Calculated properties

DFT (LDA) predicts that a CuInP2S6-type monolayer of CuInP2Se6 (at +4% biaxial strain, in a form with the mobile ion in the middle plane, moved towards the phosphorus, on the polar form's lattice) (remark: not checked against measurements) has a total energy referenced to the polar configuration of 114.55 meV per 10-atom cell.

DFT-r2SCAN predicts that a CuInP2S6-type monolayer of AgAlP2S6 (without the polar distortion, lattice held at that of the polar form) (remark: not checked against measurements; it has no polar well) has a total energy referenced to the polar configuration of -0.04 meV per 10-atom cell.